When an O-on-N substitution neighboring a Fe-on-Ga substitution in gallium mononitride (GaN) (charge +1, spin 5/2, about Cs symmetry, nucleus: N with 1 Fe at 1.94 Å and 3 Ga at 1.95 to 1.96 Å, 1.94 Å from the atom with the most spin) is calculated with r2SCAN on HSE06 geometries, the e²Qq/h (¹⁴N) is -0.62 MHz and the site spin magnetisation (Voronoi-cell integration) is 0.205 electrons.